Computed values

An O atom (bonded to 1 In and 2 Ga; 3.02 Å from the defect) at an O vacancy (charge 0; the missing O was bonded to 2 In and 1 Ga; nearest metals In at 1.9 Å, In at 1.9 Å, Ga at 3.0 Å, In at 3.1 Å and Ga at 3.5 Å) in amorphous InGaZnO4 was studied in LAK on r2SCAN geometries (remark: such values missed their lab check; a learned potential made the glass), where its ¹⁷O quadrupole coupling C_Q (eQV_zz/h) equals 5.22 MHz.